First-principles data

- TiN (100), bare, reaction [C6H6N]* + Ru(chd)(CO)3 → [C6H6N]Ru(chd)(CO)2* + CO (Ru(chd)(CO)3 = tricarbonyl(1,3-cyclohexadiene)ruthenium) at a full inhibitor layer of aniline (bound by aniline → C6H6N* + ½ H2; 4.5 per nm²), less one molecule per cell,, surface cell area 1.78 nm²: optB88-vdW//r²SCAN+rVV10 (remark: not checked against measurements; a spectator ligand has slipped on or left its metal; an unconfirmed saddle) energy of the transition state with respect to the separated reactants 1.60 eV, activation energy from the adsorbed state 2.36 eV
- bare Rh(111) surface, reaction HfCl4 → HfCl3* + Cl* at a full inhibitor layer of butanethiol (bound by BuSH → C4H9S* + ½ H2; 7.0 per nm²), surface cell area 0.99 nm²: r²SCAN+rVV10 (remark: not checked against measurements; a surface atom is drawn up, over an unknown barrier; r2SCAN+rVV10's magnetism here may be an artefact; the top may be a constrained point on the way into the layer) energy of the transition state with respect to the separated reactants 5.31 eV, transition-state energy difference between the inhibited and uninhibited surfaces (inhibited − uninhibited, each at its best site) 7.78 eV
- bare Cu(111) surface, reaction HfCp2Me2 → Hf(C5H5)2Me* + Me* (HfCp2Me2 = bis(cyclopentadienyl)dimethylhafnium) at a full inhibitor layer of acetic acid (bound by AcOH → C2H3O2* + ½ H2; 6.7 per nm²), less one molecule per cell,, surface cell area 1.48 nm²: r²SCAN+rVV10 (remark: not checked against measurements; an unconfirmed saddle; the inhibitors move aside, over an unknown barrier) energy of the transition state with respect to the separated reactants 0.93 eV, activation energy from the adsorbed state 1.52 eV, transition-state energy difference between the inhibited and uninhibited surfaces (inhibited − uninhibited, each at its best site) 1.29 eV
- a-SiO<sub>2</sub> with an OH site density of 4.1 sites/nm², reaction O-H* + Mo(NMe2)4 → O-Mo(NMe2)3* + HNMe2 (Mo(NMe2)4 = tetrakis(dimethylamido)molybdenum) at a full inhibitor layer of bis(dimethylamino)dimethylsilane (bound by SiMe2(NMe2)2 + H* → SiC4H12N* + C2H7N; 2.1 per nm²), less one molecule per cell,, surface cell area 1.45 nm²: optB88-vdW//r²SCAN+rVV10 (remark: not checked against measurements; one patch of a glass that a learned potential made; the reference layer relaxed to a lower form; the slab has a lower form) energy of the transition state with respect to the separated reactants -0.52 eV, activation energy from the adsorbed state 0.48 eV, energy of the adsorbed products relative to the separated reactants -1.35 eV, reaction energy including product desorption, relative to the separated reactants -0.85 eV
- amorphous Al2O3 with 7.2 OH per nm², reaction O-[C3H9Si]* + InMe3 → O-InMe2* + [C3H9Si]Me (InMe3 = trimethylindium) at a full inhibitor layer of (dimethylamino)trimethylsilane (bound by SiMe3(NMe2) + H* → SiC3H9* + C2H7N; 2.7 per nm²), 1.11 nm² cell: r²SCAN+rVV10 (remark: not checked against measurements; one patch of a glass that a learned potential made; the slab has a lower form) energy of the transition state with respect to the separated reactants 1.08 eV, activation energy from the adsorbed state 1.78 eV, energy of the adsorbed products relative to the separated reactants -0.18 eV, reaction energy including product desorption, relative to the separated reactants 0.36 eV
- amorphous MoO3 with 4.1 OH per nm² (a model of molybdenum's native oxide), reaction MoCl5 → MoCl4* + Cl* at a full inhibitor layer of (dimethylamino)trimethylsilane (bound by SiMe3(NMe2) + H* → SiC3H9* + C2H7N; 2.7 per nm²), 1.46 nm² cell: optB88-vdW//r²SCAN+rVV10 (remark: not checked against measurements; from a constrained structure, not a true saddle; may be too low, as electrons probably enter the slab's coarsely sampled conduction band; one patch of a glass that a learned potential made) energy of the transition state with respect to the separated reactants 0.18 eV, activation energy from the adsorbed state 1.04 eV, transition-state energy difference between the inhibited and uninhibited surfaces (inhibited − uninhibited, each at its best site) 1.06 eV
- bare W(110), reaction [C11H26NSi]* + Hf(NMe2)4 → NMe2* + [C11H26NSi]Hf(NMe2)3* (Hf(NMe2)4 = tetrakis(dimethylamido)hafnium) at a full inhibitor layer of (dimethylamino)dimethyl(octyl)silane (bound by SiMe2(nOct)(NMe2) → SiC11H26N* + CH3*; 1.3 per nm²), 1.48 nm² cell: optB88-vdW//r²SCAN+rVV10 (remark: not checked against measurements; from a constrained structure, not a true saddle) energy of the transition state with respect to the separated reactants 1.79 eV
- (110)-oriented Mo with a (2×1) superstructure of O in threefold hollows (one O per two surface Mo atoms), reaction Ru(tmm)(CO)3 → RuC6H6O2* + CO* (Ru(tmm)(CO)3 = tricarbonyl(trimethylenemethane)ruthenium) at a full inhibitor layer of aniline (bound by aniline → C6H6N* + ½ H2; 3.9 per nm²), surface cell area 1.82 nm²: optB88-vdW//r²SCAN+rVV10 (remark: not checked against measurements; a higher saddle may lie on the way; from a constrained structure, not a true saddle; the inhibitors move aside, over an unknown barrier) energy of the transition state with respect to the separated reactants 2.70 eV, activation energy from the adsorbed state 3.28 eV, transition-state energy difference between the inhibited and uninhibited surfaces (inhibited − uninhibited, each at its best site) 3.11 eV
- Ru(0001)-(2×2)-O (0.25 ML, hcp sites), reaction Ru(EtCp)2 → C14H17Ru* + H* (by C-H scission, on the surface's metal atoms; Ru(EtCp)2 = bis(ethylcyclopentadienyl)ruthenium) at a full inhibitor layer of (dimethylamino)trimethylsilane (bound by SiMe3(NMe2) → SiC3H9* + C2H6N*; 1.1 per nm²), surface cell area 1.76 nm²: r²SCAN+rVV10 (remark: not checked against measurements; the inhibitors move aside, over an unknown barrier) energy of the transition state with respect to the separated reactants 0.07 eV, activation energy from the adsorbed state 1.07 eV, transition-state energy difference between the inhibited and uninhibited surfaces (inhibited − uninhibited, each at its best site) 1.17 eV, energy of the adsorbed products relative to the separated reactants -0.85 eV
- a-HfO<sub>2</sub> with an OH site density of 6.7 sites/nm², reaction [CH3S]* + HfCl4 → Cl* + [CH3S]HfCl3 at a full inhibitor layer of methanethiol (bound by MeSH + OH* → CH3S* + H2O; 3.3 per nm²), surface cell area 1.19 nm²: rev-vdW-DF2//r²SCAN+rVV10 (remark: not checked against measurements; from a constrained structure, not a true saddle; one patch of a glass that a learned potential made; the constraint may raise the top; the products lie above the transition state) energy of the transition state with respect to the separated reactants -0.31 eV
- clean tungsten-terminated WC(0001), reaction Hf(NEtMe)4 → Hf(NEtMe)3* + NEtMe* (Hf(NEtMe)4 = tetrakis(ethylmethylamido)hafnium), surface cell area 0.88 nm²: RPBE//r²SCAN+rVV10 (remark: r2SCAN+rVV10 missed its lab check on barriers; crowded by its periodic images) energy of the transition state with respect to the separated reactants 1.34 eV
- bare Pt(111), reaction Ru(tmm)(CO)3 → Ru(tmm)(CO)2* + CO* (Ru(tmm)(CO)3 = tricarbonyl(trimethylenemethane)ruthenium) at a full inhibitor layer of butylphosphonic acid (bound by BuPO3H2 → PC4H10O3* + ½ H2; 4.8 per nm²), less one molecule per cell,, 1.67 nm² cell: r²SCAN+rVV10 (remark: not checked against measurements; the reference layer relaxed to a lower form; the top may be a constrained point on the way into the layer) energy of the transition state with respect to the separated reactants 0.97 eV, transition-state energy difference between the inhibited and uninhibited surfaces (inhibited − uninhibited, each at its best site) 4.67 eV
- Si(100)-(2×1), with one OH and one H on each dimer, and every OH on the same side of the row, reaction O-[C3H9Si]* + HfCl4 → O-HfCl3* + [C3H9Si]Cl at a full inhibitor layer of (dimethylamino)trimethylsilane (bound by SiMe3(NMe2) + H* → SiC3H9* + C2H7N; 3.4 per nm²), 1.18 nm² cell: rev-vdW-DF2//r²SCAN+rVV10 (remark: not checked against measurements; from a constrained structure, not a true saddle) energy of the transition state with respect to the separated reactants 3.16 eV, activation energy from the adsorbed state 3.44 eV
- amorphous Si3N4 with 4.3 NH2 and 4.3 NH per nm², reaction N-H* + Hf(NMe2)4 → N-Hf(NMe2)3* + HNMe2 (Hf(NMe2)4 = tetrakis(dimethylamido)hafnium) at a full inhibitor layer of benzoic acid (bound by PhCOOH + NH2* → C7H5O2* + NH3; 4.3 per nm²), less one molecule per cell,, 1.16 nm² cell: HSE06-D3(BJ)//r²SCAN+rVV10 (remark: not checked against measurements; a higher saddle may lie on the way; its edge-sharing tetrahedra may be unusually reactive; one patch of a glass that a learned potential made; the slab has a lower form) energy of the transition state with respect to the separated reactants 3.22 eV, activation energy from the adsorbed state 4.04 eV, transition-state energy difference between the inhibited and uninhibited surfaces (inhibited − uninhibited, each at its best site) 4.15 eV
- NiAl (110), bare, reaction MoCl5 → MoCl4* + Cl* at a full inhibitor layer of butanethiol (bound by BuSH → C4H9S* + ½ H2; 6.5 per nm²), less one molecule per cell,, surface cell area 0.92 nm²: rev-vdW-DF2//r²SCAN+rVV10 (remark: not checked against measurements; from a constrained structure, not a true saddle; the inhibitors move aside, over an unknown barrier; the reference layer relaxed to a lower form; the top may be a constrained point on the way into the layer) energy of the transition state with respect to the separated reactants 0.88 eV
- bare Co(0001) surface, reaction CoCp(CO)2 → Co(CO)2* + C5H5* (CoCp(CO)2 = dicarbonyl(cyclopentadienyl)cobalt) at a full inhibitor layer of aniline (bound by aniline → C6H6N* + ½ H2; 2.0 per nm²), less one molecule per cell,, surface cell area 1.47 nm²: rev-vdW-DF2//r²SCAN+rVV10 (remark: not checked against measurements; from a constrained structure, not a true saddle; other bonds change too) energy of the transition state with respect to the separated reactants -1.39 eV, activation energy from the adsorbed state 1.33 eV, transition-state energy difference between the inhibited and uninhibited surfaces (inhibited − uninhibited, each at its best site) 0.85 eV